DFT results

With OFR2, we obtain for neutral antisite Ni on the P sublattice (Ni$_\text{P}$) in tetragonal BaNiP$_{2}$Ti (I-4m2) (25-atom cell, from the pure elements) (remark: doubtful: it includes the strain energy of another functional's geometry) a formation energy of 3.4 eV.
With PBEsol, we obtain for tetragonal AsClNbO$_{5}$Rb(100) surface (P4/nmm) (13.4 Å film) an ionisation energy of 7.5 eV.
With HISS, we obtain for the (100) surface of B2NP (Pmn21) (12.9 Å film) an ionisation energy of 5.6 eV.
With HSE06, we obtain for tetragonal Mg$_{3}$RuSc$_{4}$(110) surface (P4/mmm) (4.5 Å film) a theoretical electronic band gap of 0.0 eV.